- the reaction N2H4* → NH2NH* + H* on Ru(10-15) precovered with 2.4 Me-amd per nm², 1.69 nm² cell, Me-amd: N,N'-dimethylacetamidinate: rev-vdW-DF2 (remark: the barrier may be too high, as the path starts above the reactants' lowest state) stretched N-H bond length in the TS geometry (bond breaking) 1.49 Å, imaginary frequency of the transition state (magnitude, rigid slab) 1225 cm^-1, net Bader charge on the adsorbate in the activated complex -0.24 e, zero-point vibrational energy correction to the forward reaction barrier -0.25 eV